DFT results

1. HI on Al-terminated Al₃Ti(110) with 6.4 I atoms per nm² preadsorbed, 1.4 nm² cell: RPBE//rev-vdW-DF2 (remark: the same calculation in rev-vdW-DF2 missed its lab check on clean surfaces; the layer has a lower arrangement that the search missed) adsorption energy (negative values indicate binding) 0.06 eV
2. β-Si₃N₄(0001) with surface densities of 6.0 nm⁻² for NH₂ and 6.0 nm⁻² for NH, band of the Si-C stretch of CH2 bonded to C and Si (2 modes per cell) at the reacting site after the step N-H* + Si(nPr)Cl3 → N-Si(nPr)Cl2* + HCl, 1.5 nm² cell: r²SCAN+rVV10 (remark: not checked against measurements; the product may have lower forms) I_IR per cell (E ⊥ surface) 2.0 km/mol